## substitutional Sc on the Mo site in freestanding 2H-MoS2 monolayer
DFT-HSE06 results
remark: a lower bound, as the guest's own compounds aren't counted; not checked against measurements
Mo-rich formation energy for charge state q = 0, with scandium supplied from its hcp metal: 0.71 eV
S-rich formation energy for charge state q = 0, with scandium supplied from its hcp metal: -2.21 eV

## substrate-free 1L 2H-WSe2 containing an intralayer Pt interstitial
DFT-HSE06 results
remark: the same atoms are lower as another defect; a hybrid suits the metal reservoir poorly; not checked against measurements
formation enthalpy of the neutral defect with respect to fcc Pt: 4.30 eV

## free-standing ML h-BN containing the C_B–H adatom complex
r²SCAN+rVV10 results
remark: a lower bound, as the guest's own compounds aren't counted; not checked against measurements
neutral formation energy, B-rich, with C from graphite and H from H2 gas: 3.22 eV
neutral formation energy, N-rich, with C from graphite and H from H2 gas: 0.53 eV

## substitutional Ag on the S site in freestanding 2H-WS2 monolayer
r²SCAN+rVV10 results
remark: not checked against measurements
formation energy when neutral (from fcc Ag and α-S): 3.91 eV

## substitutional Pt on the Mo site in freestanding 2H-MoSe2 monolayer
r²SCAN+rVV10 results
remark: a lower bound, as the guest's own compounds aren't counted; not checked against measurements
ΔEf, neutral charge state, Mo-rich, Pt supplied by fcc Pt: 3.89 eV
ΔEf, neutral charge state, Se-rich, Pt supplied by fcc Pt: 1.84 eV

## OH substituting for Te in freestanding monolayer 2H-MoTe2
rev-vdW-DF2 results
remark: the same atoms are lower as another defect; not checked against measurements
formation energy when neutral (from O2 gas, H2 gas and solid Te): -1.07 eV